First-principles data

Within r²SCAN, orthorhombic B2 Ba1 Ni2 (#63) is found to have a V/N of 16.1 Å³/atom. calcium dicarbide-II was studied in HSE06, where its electron complexity factor (HSE06) equals 1.3, its effective mass m* of electrons along the axis of smallest mass from the HSE06 hybrid functional equals 0.35 m0, its HSE06 electron effective mass along the heaviest direction equals 1.52 m0, its assured n-type complexity factor calculated with the HSE06 hybrid functional equals 1.3, its assured electron density-of-states effective mass (HSE06) equals 0.56 m0 and its minimum direct CB1–CB2 splitting near the CBM (HSE06, up to 5 eV) equals 3.21 eV.